- bare Ru(0001), reaction Ru(EtCp)(dmpd) → C14H19Ru* + H* (by C-H scission; Ru(EtCp)(dmpd) = (2,4-dimethylpentadienyl)(ethylcyclopentadienyl)ruthenium) at a full inhibitor layer of butanal (bound by butanal → C4H7O* + ½ H2; 3.8 per nm²), 1.57 nm² cell, gas at 10 Pa: transition-state theory on optB88-vdW//r2SCAN+rVV10 (remark: not checked against measurements; assumes that the H is carried off; with estimated vibrations) log10 of the net rate per site in s⁻¹, ignoring competing reactions (150 °C) -5.9, log10 of the net rate per site in s⁻¹, ignoring competing reactions (250 °C) -5.0, log10 of the net rate per site in s⁻¹, ignoring competing reactions (350 °C) -4.4
- amorphous HfO2 with 6.7 OH per nm², reaction O-H* + Hf(NMe2)4 → O-Hf(NMe2)3* + HNMe2 (Hf(NMe2)4 = tetrakis(dimethylamido)hafnium) at a full inhibitor layer of trimethoxy(phenyl)silane (bound by SiPh(OMe)3 + H* → SiC8H11O2* + CH4O; 2.5 per nm²), less one molecule per cell,, 1.19 nm² cell, gas at 10 Pa: transition-state theory on r2SCAN+rVV10 (remark: not checked against measurements; a higher saddle may lie on the way; a surface atom is drawn up, over an unknown barrier; an unconfirmed saddle; one patch of a glass that a learned potential made; the reference layer relaxed to a lower form; with estimated vibrations) log10 of the net rate per site in s⁻¹, ignoring competing reactions (150 °C) -5.6, log10 of the net rate per site in s⁻¹, ignoring competing reactions (250 °C) -5.5, log10 of the net rate per site in s⁻¹, ignoring competing reactions (350 °C) -5.4
- amorphous SiO2 with 4.1 OH per nm², reaction [C4H12NSi]* + Ru(cymene)(chd) → [C4H12NSi]Ru(cymene)* + chd (Ru(cymene)(chd) = (1,3-cyclohexadiene)(p-cymene)ruthenium) at a full inhibitor layer of bis(dimethylamino)dimethylsilane (bound by SiMe2(NMe2)2 + H* → SiC4H12N* + C2H7N; 2.1 per nm²), less one molecule per cell,, 1.45 nm² cell, gas at 10 Pa: transition-state theory on optB88-vdW//r2SCAN+rVV10 (remark: not checked against measurements; from a constrained structure, not a true saddle; one patch of a glass that a learned potential made; other bonds change too; the reference layer relaxed to a lower form; the separated products may be too high; the slab has a lower form; the true top may be higher; with estimated vibrations) log10 of the net rate per site in s⁻¹, ignoring competing reactions (150 °C) -20.0, log10 of the net rate per site in s⁻¹, ignoring competing reactions (250 °C) -16.7, log10 of the net rate per site in s⁻¹, ignoring competing reactions (350 °C) -14.5
- amorphous Si3N4 with surface densities of 4.3 NH2 and 4.3 NH per nm², reaction N-H* + HfCp2Me2 → N-Hf(C5H5)2Me* + CH4 (HfCp2Me2 = bis(cyclopentadienyl)dimethylhafnium) at a full inhibitor layer of acetylacetone (enol) (bound by Hacac + NH2* → C5H7O2* + NH3; 3.4 per nm²), 1.16 nm² cell, gas at 10 Pa: transition-state theory on HSE06-D3(BJ)//r2SCAN+rVV10 (remark: not checked against measurements; from a constrained structure, not a true saddle; its edge-sharing tetrahedra may be unusually reactive; one patch of a glass that a learned potential made; the final products' energy is unknown; the slab has a lower form; with estimated vibrations) log10 of the net rate per site in s⁻¹, ignoring competing reactions (150 °C) -91.8, log10 of the net rate per site in s⁻¹, ignoring competing reactions (250 °C) -74.9, log10 of the net rate per site in s⁻¹, ignoring competing reactions (350 °C) -63.3
- W (110), bare, reaction MoOF4 → MoF4* + O*, 1.13 nm² cell, gas at 10 Pa: transition-state theory on r2SCAN+rVV10 (remark: this method missed its lab check on sticking probabilities; a higher saddle may lie on the way; a structure isn't fully relaxed; the adsorbed molecule has a nearly broken bond) log10 of the net rate per site in s⁻¹, ignoring competing reactions (150 °C) 4.3, log10 of the net rate per site in s⁻¹, ignoring competing reactions (250 °C) 4.2, log10 of the net rate per site in s⁻¹, ignoring competing reactions (350 °C) 4.2, log10 of the net rate per site in s⁻¹, ignoring competing reactions (450 °C) 4.2